one Ne atom on free-standing monolayer h-BN with a single B vacancy, at the transition state for passing through / r²SCAN+rVV10 / pore dilation, mean in-plane movement of the nearest B atoms away from the guest: 0.04 Å
gas-phase reaction Ru(C2H5)Cp(CO)2 + Si(CH3)(OSiH3)3 → Ru(C2H5)(CH3)(CO)2 + Si(OSiH3)3(cyclo[CHCHCHCHCH]), second reactant: a molecular model of a methyl; surface modeled: a low-k organosilicate / ωB97X-D3(BJ) (ωB97X-V for some structures) / entropy of reaction at 298 K and 1 bar: 15.5 J/(mol K) / ΣZPE(products) − ΣZPE(reactants): -7.6 kJ mol⁻¹
Co diffusion along the Σ17 (410)[001] symmetric tilt grain boundary in fcc Cu / RPBE (remark: the same calculation in r2SCAN missed its lab check; may depend on the cell's width) / activation energy difference relative to bulk diffusion, along the easiest direction: -1.38 eV / activation energy in the easiest direction minus the bulk value, plus the segregation energy: -1.38 eV
OH-terminated α-cristobalite SiO$_2$(101) with 4.9 single Si-OH groups per nm², band of the torsion of OH bonded to Zr (one mode per cell) at the reacting site before the step Zr-O-H* + Hf(NMe2)4 → Zr-O-Hf(NMe2)3* + HNMe2 (earlier: ZrCl4 binds at O-H and loses Cl as HCl, then H2O replaces the grafted group's Cl with OH, releasing HCl (three times)), slab model with a cell area of 1.6 nm² / rev-vdW-DF2 (remark: such values missed their lab check in r2SCAN+rVV10; less sure, as it couples to atoms that were held) / harmonic frequency: 410 cm-1
a single W adatom on Ru(0001) with Cu in a quarter of its top layer / r²SCAN+rVV10 (remark: the slab's magnetism may be an artefact; the added element's arrangement is assumed) / adatom–Ru bond length (shortest) at the lowest-barrier diffusion transition state: 2.19 Å / height above the topmost atom of the clean surface at the saddle point of the lowest-barrier hop: 1.49 Å / Bader charge at the saddle point of the lowest-barrier hop: 0.49 e / magnitude of the adatom's Hirshfeld spin moment at the transition state of the lowest-barrier hop: 0.05 Bohr magnetons
vitreous TiSi$_2$O$_6$, one CO2 molecule, guest stationary in the most stable position of one cell, its centre 2.92 Å from the nearest atom of the empty glass, nearest guest–host pair O–O at 2.80 Å / r²SCAN+rVV10 (remark: a learned potential made the glass; for the intact gas, which may also react with the glass) / guest harm. vib. freq. (7th highest, glass fixed): 80 cm-1 / guest harm. vib. freq. (8th highest, glass fixed): 80 cm-1 / guest harm. vib. freq. (9th highest, glass fixed): 60 cm-1
amorphous In-Ga oxide (In:Ga = 3:1), O atom (bonded to 2 In and 1 Ga; 3.63 Å from the defect) at an O vacancy holding two H (charge +2; as one H on metal and a hydroxyl; the missing O was bonded to 3 In and 1 Ga; nearest metals Ga at 2.0 Å, In at 2.1 Å, In at 2.2 Å, In at 2.4 Å and In at 3.6 Å) / r2SCAN (remark: not checked against measurements; a learned potential made the glass; without the cell's charged background, about 0.2 eV higher per unit of positive charge; with the core hole its sign may differ) / O 1s BE shift (initial state only) vs. mean O BE of the defect-free film: 0.52 eV / O 1s binding energy shift without final-state effects, relative to the same atom in the absence of the defect: 0.10 eV
initially bare Rh(100), after adsorbing 27.9 H per nm², 1.15 nm² cell / rev-vdW-DF2//r²SCAN+rVV10 (remark: r2SCAN+rVV10 missed its lab check on level shifts; r2SCAN+rVV10's magnetism here may be an artefact) / vacuum level relative to the Fermi level: 5.03 eV / shift in work function (ΔΦ) caused by the surface modification: -0.35 eV
α-PbO2-type TiO2 with 4 V for Ti and 1 Ti vacancy in 16 formula units, relaxed to zero stress, lowest-energy configuration sampled, SG C2 / r²SCAN+rVV10 (remark: not checked against measurements; the α-PbO2-type cell's phonons weren't tested) / mean Ti–X distance (X = bonded atom): 1.934 Å / effective number of nearest neighbors around Ti: 5.4 / mean V–X distance (X = bonded atom): 1.767 Å / effective number of nearest neighbors around V: 4
vitreous GeS$_2$, one H2O molecule, at the migration bottleneck of one glass model, centred 2.58 Å from the nearest atom before gas insertion, tightest contact 2.44 Å from guest H to host S / rev-vdW-DF2 on r²SCAN+rVV10 geometries (remark: not checked against measurements; a learned potential made the glass; what the saddle joins is unconfirmed; the barrier is only a lower bound for its path; one of the path's saddles is unconfirmed, so the barrier may be too low; a lower path may be missing) / gas permeation barrier, taken as the maximum insertion energy along the easiest path through the glass with respect to the free gas: 0.09 eV / diffusion barrier (highest point on the lowest-barrier path through the glass, relative to the lowest-energy site): 1.31 eV
(100) germanium with a 2×1 dimer reconstruction and every dimer atom singly F-terminated, etch step (*Ge)2GeF2 + HCl(g) → (*Ge)GeClF2 + *GeH (HCl breaking the Ge-Ge back bond; once the site has reacted with 1 F2), lateral cell size: 1.28 nm² / HSE06-D3(BJ)//r²SCAN+rVV10 (remark: its k-points omit Γ, so the gap may be too wide) / calculated E$_{gap}$ (thin slab, incl. surface states, before reaction): 1.75 eV / energy of the highest occupied state of the initial slab, referenced to vacuum: -7.62 eV / E$_{LUMO}$ (slab, before reaction, vs. vacuum): -5.87 eV / calculated band gap of the thin slab at the transition state, including surface states: 1.54 eV / calculated thin-slab energy gap with the products still on the surface, taking surface states into account: 1.80 eV
monoclinic BiSbTe$_3$ [#10], Ba substituting for Bi, ordered alloy / HSE06 + a hydrogenic model with r²SCAN's band mass (remark: an unsure finite-size correction; spin-orbit coupling matters here, and is left out; this method missed its lab check) / (0/-) thermodynamic transition level above the valence band edge: 0.00 eV / (0/-) thermodynamic transition level below the conduction band edge: 0.63 eV